DFT results

formula; system; theory; remark; Arrhenius Ea for molecular desorption at 250 °C [eV]; log10 of the pre-exponential factor for molecular desorption in s⁻¹ at 250 °C; lg(k_des/s⁻¹), molecular desorption, T = 150 °C; lg(k_des/s⁻¹), molecular desorption, T = 250 °C
a-HfO2 slab with 6.7 surface OH per nm²; "tetrakis(ethylmethylamido)hafnium adsorbed on a full inhibitor layer of ethanol (bound by EtOH + OH* → C2H5O* + H2O; 5.9 per nm²), less one molecule per cell,, A = 1.19 nm² per cell"; transition-state theory on r²SCAN+rVV10; "not checked against measurements; crowded by its periodic images; one patch of a glass that a learned potential made; with estimated vibrations"; 0.87; 20.4; 10.1; 12.1